Computed values

We ran HSE06 on CdZnAs4 (P21/c) and found that its calculated band gap is 0.95 eV.
We ran r2SCAN on the (010) surface of LaY3N4 (Pmn21) and found that its surface energy is 0.99 J/m².
We ran r2SCAN on Cd1 Ir2 S4 (Fd$\bar{3}$m, #227) and found that its density is 7.76 g/cm³, its energy above competing phases is -18 meV/atom and its cohesive energy is 4.49 eV/atom.
When the (10-17) surface of La3TbAu2As4 (R-3m) is calculated with r2SCAN, the surface energy is 0.76 J/m².
When $\mathrm{As_{Se}}$ in Be3 Cd1 Se4 (I$\bar{4}$2m, #121) is calculated with the study of a defect (r2SCAN+rVV10, against HSE06's band edges, with one trapped carrier's self-interaction removed), the defect's formation energy in mid-gap, under the growth that favours it is 0.42 eV.
We ran r2SCAN+rVV10 on B3 zinc(II) oxide and found that its shear modulus is 39 GPa and its Young's modulus is 108 GPa. Measurements on ZnO (hexagonal, P63mc) find a shear modulus of 45 GPa (293 K, polycrystal average from single-crystal data) and a Young's modulus of 122 GPa (293 K, polycrystal average from single-crystal data).
When a (0001)-oriented surface of B8 Hf3 Pb2 Zr2 (P$\bar{6}$m2, #187) is calculated with r2SCAN, the work function is 4.56 eV.
We ran r2SCAN+rVV10 on a (001)-oriented surface of Cs1 Ga3 Te3 Th3 (C2/m, #12) (another cut) and found that its surface energy is 0.52 J/m².
We ran r2SCAN+rVV10 on Sb1 Sc1 Se6 Si2 (R3, #146) and found that its density is 4.54 g/cm³, its energy above competing phases is 25 meV/atom and its cohesive energy is 4.07 eV/atom.
When the (311) surface of PtSi2 (Cmce) is calculated with r2SCAN, the work function is 4.82 eV.
When the (110) surface of CaAl2O4 (P21/c) is calculated with r2SCAN, the surface energy is 1.50 J/m².
We ran r2SCAN on C19 Nb24 O1 (P2, #3) (no spin) and found that its density is 7.66 g/cm³, its cohesive energy is 7.61 eV/atom and its states at Fermi level is 0.397 per eV per atom.